Computed values

[HSE06] Si3N4/GaN structure with polar interfaces, N atom (bonded to 1 H at 1.02 Å and 2 Si at 1.75 to 1.89 Å; 3.5 Å from the defect's centre; 1.9 Å into the amorphous Si3N4 from the interface at the N face (000-1) of GaN) at an N vacancy (charge -1; 5.3 Å into the amorphous Si3N4 from the interface at the N face (000-1) of GaN) in a stack (remark: one small model of the interface): IAO-derived net atomic charge q(N) in the ground state = -0.99 e
[HSE06] amorphous HfO2 on amorphous InGa3Zn2O8, added N atom (bonded to 2 O at 1.21 to 1.26 Å and 1 Hf at 2.40 Å; 0.3 Å into the amorphous InGa3Zn2O8 from the interface) at an O vacancy with added N (charge +5; 0.3 Å into the amorphous InGa3Zn2O8 from the interface) in a stack (remark: one small model of the interface; includes a wider rearrangement of the stack; atoms move off their sites): IAO-derived net atomic charge q(N) in the ground state = 0.34 e
[HSE06] Si4O5N2 film on the Si(001) substrate, N atom (bonded to 1 B at 1.51 Å and 2 Si at 1.74 to 1.77 Å; bonded to the added B; 2.8 Å into the amorphous Si4O5N2 from the interface) at a Si dangling bond (backed by two N and one O) with B in place of the Si (charge 0; 4.0 Å into the amorphous Si4O5N2 from the interface) in a stack (remark: one small model of the interface): IAO-derived net atomic charge q(N) in the ground state = -0.92 e